{"compound": "TcZnPb2O6", "space_group": "I4/m", "method": "WC", "remark": "doubtful: a missing or small moment may come from starting with too little spin, or none", "calculated energy gap [eV]": 0.00}
{"compound": "BiGaS", "space_group": "C2/m", "system": "+1% biaxial strain in the (100) plane", "method": "HSE06+D3", "calculated energy gap [eV]": 0.79}
{"compound": "CdSb2", "space_group": "I4122", "method": "HSE", "calculated energy gap [eV]": 0.37}
{"compound": "GaIn2TeSe2", "space_group": "Cm", "system": "-1% uniaxial strain along [100]", "method": "N12", "calculated energy gap [eV]": 0.56}
{"compound": "TiZr2S6", "space_group": "P-31c", "method": "HSE", "calculated energy gap [eV]": 1.29}
{"compound": "ScCl3", "space_group": "P63/m", "method": "HSE", "calculated energy gap [eV]": 4.61}
{"compound": "BiSb", "space_group": "R3m", "method": "vdW-DF-C09", "calculated energy gap [eV]": 0.00}
{"compound": "GaAl3P4", "space_group": "Pmm2", "system": "+1.5% biaxial strain in the (100) plane, other dimensions held", "method": "GW (G0W0@r²SCAN)", "calculated energy gap [eV]": 2.46}